Computed values

compound & space group & method & remark & formation energy [eV/atom] & observed \\
\hline
Mn3Ag5 & P2/m & DFT-PBEsol & - & 0.29 & - \\
RaAs2O6 & P-31m & DFT-PBEsol & - & -1.84 & - \\
Lu5Se4O & I4/mmm & SevenNet-l3i5 (machine-learned potential) & - & -1.71 & - \\
CaSeF & C2/m & AM05 & - & -2.56 & - \\
RbKNaAs & P63mc & DFT-PBEsol & - & -0.34 & - \\
Mg5Hf3 & I4/mmm & DFT-PBEsol & - & 0.19 & - \\
CdMnGe & P4/nmm & r2SCAN+rVV10 & - & -0.05 & - \\
Ti2Au2AlGa & P-4m2 & DFT-HSE06 & - & -0.44 & - \\
Sn3Zn4S3Se4 & R3m & DFT-PBEsol & - & -0.42 & - \\
HgCl2 & P-3m1 & r2SCAN+D4 & doubtful: it includes the strain energy of another functional's geometry & -0.76 & HgCl2 (orthorhombic, Pnma): formation enthalpy = -224.3 kJ/mol \\
SrZrSO6 & P312 & SCAN & doubtful: it includes the strain energy of another functional's geometry & -2.43 & - \\
YSc2SiC & P4/mmm & WC & doubtful: it includes the strain energy of another functional's geometry & -0.67 & - \\
CrAgTe4 & P2/m & MACE-MPA-0 (machine-learned potential) & - & -0.12 & - \\
YCu3Al2 & Cmmm & BLYP & doubtful: it includes the strain energy of another functional's geometry & -0.44 & - \\
Sc2Fe7 & C2/m & DFT-r2SCAN & doubtful: it includes the strain energy of another functional's geometry & -0.06 & - \\
Ir3CuN & Pm-3m & PET-OMat-S (machine-learned potential) & - & 0.61 & - \\
ZrNi2In3 & P6/mmm & vdW-DF2 & - & 0.18 & - \\
Hf4NbMoN6 & Amm2 & DFT-r2SCAN & - & -1.53 & - \\
Ca2MnN3 & P-1 & DFT-r2SCAN & doubtful: it includes the strain energy of another functional's geometry & -1.00 & - \\
Ag4AlGaB2S8 & C2 & DFT-HSE06 & - & -0.54 & - \\
CrSn2 & P6222 & DFT-PBEsol & doubtful: it includes the strain energy of another functional's geometry & 0.36 & - \\
InNi7O12 & Im-3 & N12 & doubtful & -0.73 & - \\
RuNb3 & P21/m & r2SCAN+rVV10 & doubtful: it includes the strain energy of another functional's geometry & -0.15 & - \\
Ca2LaAgS4 & P2/m & WC & doubtful: it includes the strain energy of another functional's geometry & -1.82 & - \\